[r2SCAN] (112) Ce1 F8 Hg1 K2 surface in #85: E_vac − E_VBM = 7.0 eV
[r2SCAN] (001) Ga4 Ge2 K1 Ni1 surface in #123, no spin: surface energy = 0.3 J m⁻²
[r2SCAN+rVV10] CmAs23Te12Se24 in #8: formation energy per atom = -0.2 eV atom⁻¹
[r2SCAN] Co1 Fe4 in #139: mean atomic volume = 12 A^3/atom
[the study of a defect (r2SCAN+rVV10, against HSE06's band edges)] Mo3 Sb5 Te2 in #139, H interstitial (H_{i}): E_f(defect) at EF = (EV + EC)/2 for the most favorable chemical potentials = 1.52 eV
[r2SCAN] (001) Ca2 F1 N1 O1 Sr1 surface in #62: ionization potential (semilocal DFT) = 2.85 eV, semi-local DFT electron affinity (EA) = 0.32 eV
[r2SCAN] (001) N7 Pa5 Te3 surface in #129: surface energy = 0.1 J m⁻²
[r2SCAN+rVV10] Ba4 S4 Sb1 Sm1 in #87: mean atomic volume = 33 A^3/atom
[r2SCAN+rVV10] As6 Ge5 O25 in #163: modulus of rigidity (G) = 36 GPa, Young's modulus = 93 GPa
[r2SCAN] Hf3Cd2N2 in R-3m: net spin moment = 0.0 μB per atom
[HSE06] Br8 Ca3 Sn1 in #166: calculated minimum direct band gap = 3.28 eV
[r2SCAN] Al7 Bi1 Ni10 in #139: volumetric mass density = 7.03 g cm⁻³, energy of cohesion = 4.62 eV atom⁻¹, DOS(EF) = 0.443 per eV per atom
[r2SCAN] N3 P2 Ti4 in #194: volumetric mass density = 4.76 g cm⁻³, energy relative to competing phases = 153 meV/atom, energy of cohesion = 5.87 eV atom⁻¹, DOS(EF) = 0.61 per eV per atom
[HSE06] ordered Ba0.5Ca0.5O2 in #127: calculated minimum direct band gap = 3.61 eV, calculated fundamental gap including spin–orbit effects = 3.61 eV
[r2SCAN+U] V2O3 in C2/c: volumetric mass density = 4.91 g cm⁻³, energy relative to competing phases = -47 meV/atom [expt.: V2O3 (R-3c): density 4.87 g/cm³ (293 K)]
[r2SCAN] BaCuGa in C2/m: modulus of rigidity (G) = 15 GPa, Young's modulus = 40 GPa
[r2SCAN] H1 Ni2 Sc3 Zr3 in #8 (remark: the magnetic order is undecided): maximum magnetic moment on an individual atom = 0.09 μB, spontaneous magnetization = 0.05 T, modulus of the electron spin polarization P(EF) = 3 %
[r2SCAN] (100) Cu3 O4 surface in #12: work function Φ = 6.2 eV
[r2SCAN] Mo1 Si1 in #129: formation energy per atom = -0.4 eV atom⁻¹
[r2SCAN] Bi1 O1 Se1 in #139, neutral vacancy on the Se sublattice (VSe), Se-rich: defect formation enthalpy ΔHf = 0.4 eV
[r2SCAN with independent particles and HSE06's gap, at long wavelengths] Bi1 Li1 Sr4 Te3 in #57, gap: HSE06, wavelength: 589, thickness: 500: n(0) (IPA) = 2.52, zero-frequency birefringence at the independent-particle level = 0.020
[r2SCAN] C6 Pb2 Sn2 Zr9 in #12: mean atomic volume = 17 A^3/atom
[RPBE] (210) Al1 Ir1 Zr1 surface in #62: DFT (RPBE) adsorption energy for O* = -1.74 eV, NH2 adsorption energy using the revised PBE functional of Hammer, Hansen and Nørskov = -0.76 eV, RPBE ΔΔE_ads (O − NH2) = -0.97 eV
[r2SCAN+rVV10] Mg2SnSe4 in Fd-3m: formation energy per atom = -1.0 eV atom⁻¹
[r2SCAN+rVV10] SnIrTe in P21/c: volumetric mass density = 10.82 g cm⁻³, energy relative to competing phases = 12 meV/atom, energy of cohesion = 4.92 eV atom⁻¹
[r2SCAN+rVV10] O8 Tl1 W2 Y1 in #15: formation energy per atom = -2.6 eV atom⁻¹
[r2SCAN] (100) B6 Ga1 Ge2 Ni20 surface in #225, no spin: work function Φ = 4.8 eV
[PBEsol] Cu1 La2 Pd5 S8 in #47: bulk modulus B = 110 GPa
[r2SCAN] AcAl4 in P-6m2: mean atomic volume = 24 A^3/atom
[r2SCAN] (001) C1 O1 Ti2 surface in #141: surface energy = 1.8 J m⁻²
[BEEF-vdW against the same mixture relaxed again] Ir1 Re1 Ru2 in #63, compare: mixture: BEEF-vdW energy relative to the mixture of competing phases = -26 meV/atom
[r2SCAN+rVV10] Be1 Pb26 S27 in #156: net spin moment = 0.0 μB per atom